Compound, Space group, System, Functional, Remark, Result
trigonal PtZrHfSe₆, P3m1, -, r2SCAN+D3(BJ), -, calculated electronic band gap 0.29 eV
TiFe4Au, F-43m, -, r2SCAN meta-GGA, doubtful, D(E) averaged from about 0.2 eV below to about 0.2 eV above EF 0.672 states/eV per atom; spin polarisation of the electronic states near the Fermi level -53.81 %; largest local spin magnetic moment μ_spin 2.699 Bohr magnetons
tetragonal AlNi₆Zr, P4/mmm, -1.5% equibiaxial strain in (110), HSE06 hybrid DFT, -, calculated electronic band gap 0.00 eV
Hf3Fe2Ni, P4/mmm, +1% uniaxial strain along [100], HSE06 hybrid DFT, without LO-TO splitting, highest optical phonon frequency at Γ 248 1/cm
Zn5S4Te, I-4m2, -, r2SCAN meta-GGA, -, effective mass of electrons 0.18 m_e
tetragonal SnPdBaSi₂, I4mm, -, DFT (PBEsol), -, atomic volume 21.8 Å^3/atom
rhombohedral InLi₂RbCl₆, R3̄, -, DFT (PBEsol), -, "C44 5.33 GPa; Hill-averaged Poisson ratio 0.280; speed of sound (longitudinal, polycrystalline) 3.241 km/s; polycrystalline shear wave velocity 1.792 km/s; Debye characteristic temperature from elastic data 197.4 K"
tetragonal Zn₂CdS₃, I4̄m2, +1.5% equibiaxial strain in (001), evGW0@r2SCAN, -, calculated minimum direct energy gap 3.037 eV